Q: What does r²SCAN with HSE06's shift give for glassy Hf0.6Ti0.4O2 (remark: a learned potential made the glass)?
A: The calculated Tauc bandgap Eg is 4.30 eV and the refractive index at 633 nm is 2.201.

Q: What does r²SCAN with HSE06's shift give for amorphous Ge30P10S40Se20 (remark: a learned potential made the glass)?
A: The refractive index at 1550 nm is 2.421.

Q: What does r²SCAN with HSE06's shift give for glassy boron silicon oxynitride (Si/(B+Si) = 0.46, N/(N+O) = 0.33) (remark: a learned potential made the glass)?
A: The calculated Tauc bandgap Eg is 5.14 eV and the refractive index at 633 nm is 1.604.

Q: What does r²SCAN with HSE06's shift give for glassy La0.51Ti0.35Nb0.14O1.81 (remark: a learned potential made the glass)?
A: The calculated Tauc bandgap Eg is 4.54 eV and the refractive index at 633 nm is 2.157.

Task: estimate the r²SCAN with HSE06's shift result for amorphous Ta73Bi27 oxide (remark: a learned potential made the glass).
Answer: calculated Tauc bandgap Eg 4.23 eV and refractive index at 633 nm 2.235

Q: What does r²SCAN with HSE06's shift give for glassy silicon boron oxynitride (B/(Si+B) = 0.06, N/(N+O) = 0.35) (remark: a learned potential made the glass)?
A: The calculated Tauc bandgap Eg is 5.34 eV and the refractive index at 633 nm is 1.650.

Q: What does r²SCAN+rVV10 give for glassy Zn0.71Ga0.15W0.14O1.35 (remark: a learned potential made the glass)?
A: The material density is 5.885 g cm⁻³, the Young's modulus (Y) is 85.9 GPa, the mean number of nearest neighbours around a cation is 4.43, the mean bond length is 1.949 Å and the energy of formation ΔEf is -1.80 eV atom⁻¹.

Task: estimate the r²SCAN+rVV10 result for glassy C-B-Si-N (26 at.% B, 11 at.% Si and 9 at.% N, balance C, mass density 2.165 g cm⁻³) (remark: a learned potential made the glass).
Answer: Young's modulus (Y) 202 GPa, average coordination number 3.38, mean bond length 1.615 Å, energy of formation ΔEf 0.210 eV atom⁻¹ and P -1.7 GPa

Task: estimate the DFT-r2SCAN result for glassy Se0.36S0.35Ge0.29 (remark: a learned potential made the glass).
Answer: static dielectric constant ε0 6.35

Task: estimate the r²SCAN with HSE06's shift result for glassy Ge0.49Se0.31S0.13Sb0.07 (remark: a learned potential made the glass).
Answer: refractive index at 1550 nm 3.692

Q: What does r²SCAN+rVV10 give for glassy Sb0.45Te0.3Si0.2Ge0.05 (remark: a learned potential made the glass)?
A: The material density is 5.333 g cm⁻³, the Young's modulus (Y) is 28.4 GPa, the average coordination number is 3.02, the mean bond length is 2.714 Å and the energy of formation ΔEf is 0.0959 eV atom⁻¹.

Task: estimate the r²SCAN+rVV10 result for amorphous Si79Al13Sr8 oxide (remark: a learned potential made the glass).
Answer: material density 2.507 g cm⁻³, Young's modulus (Y) 70.0 GPa, mean number of nearest neighbours around a cation 4.19, mean bond length 1.762 Å and energy of formation ΔEf -3.03 eV atom⁻¹

Task: estimate the r²SCAN with HSE06's shift result for glassy Te0.45As0.4Se0.15 (remark: a learned potential made the glass; this method failed a lab check: Tauc gap, between like materials).
Answer: calculated Tauc bandgap Eg 0.838 eV

Q: What does r²SCAN+rVV10 give for amorphous B45N40H15 at 2.411 g/cm³ (remark: a learned potential made the glass)?
A: The Young's modulus (Y) is 255 GPa, the average coordination number is 3.42, the mean bond length is 1.508 Å, the energy of formation ΔEf is -0.725 eV atom⁻¹ and the P is 3.4 GPa.

Q: What does DFT-r2SCAN give for amorphous Si52B33P15 oxide (remark: a learned potential made the glass)?
A: The static dielectric constant ε0 is 3.97.

Q: What does r²SCAN with HSE06's shift give for glassy Zr0.51Pb0.49O1.51 (remark: a learned potential made the glass)?
A: The calculated Tauc bandgap Eg is 3.25 eV and the refractive index at 633 nm is 2.282.

Task: estimate the r²SCAN+D3 result for amorphous As29S56.8Te14.2 (remark: a learned potential made the glass).
Answer: per-atom formation energy -0.00477 eV atom⁻¹

Q: What does DFT-r2SCAN give for melt-quenched amorphous W0.61B0.39 (remark: a learned potential made the glass)?
A: The material density is 15.79 g cm⁻³, the average coordination number is 11.3, the mean bond length is 2.586 Å and the energy of formation ΔEf is 0.0261 eV atom⁻¹.

Task: estimate the r²SCAN with HSE06's shift result for glassy aluminum silicon oxynitride (Si/(Al+Si) = 0.5, N/(N+O) = 0.1) (remark: a learned potential made the glass).
Answer: calculated Tauc bandgap Eg 5.79 eV and refractive index at 633 nm 1.621

Task: estimate the r²SCAN with HSE06's shift result for glassy Se0.57Ge0.43 (remark: a learned potential made the glass).
Answer: refractive index at 1550 nm 3.022

Task: estimate the r²SCAN+rVV10 result for glassy C-Si (35 at.% Si, balance C, mass density 2.791 g cm⁻³) (remark: a learned potential made the glass).
Answer: Young's modulus (Y) 280 GPa, mean bond length 1.805 Å, energy of formation ΔEf 0.421 eV atom⁻¹ and P -2.0 GPa

Q: What does r²SCAN+rVV10 give for glassy Si0.4Y0.28Al0.22B0.1O1.7 (remark: a learned potential made the glass)?
A: The material density is 3.309 g cm⁻³, the Young's modulus (Y) is 78.4 GPa, the mean number of nearest neighbours around a cation is 4.67, the mean bond length is 1.911 Å and the energy of formation ΔEf is -3.22 eV atom⁻¹.

Task: estimate the r²SCAN with HSE06's shift result for glassy Zr0.65Ti0.22Bi0.13O1.94 (remark: a learned potential made the glass).
Answer: calculated Tauc bandgap Eg 4.02 eV and refractive index at 633 nm 2.270

Q: What does DFT-r2SCAN give for glassy Ti0.39Ta0.37Zr0.24O2.19 (remark: a learned potential made the glass)?
A: The static dielectric constant ε0 is 23.0.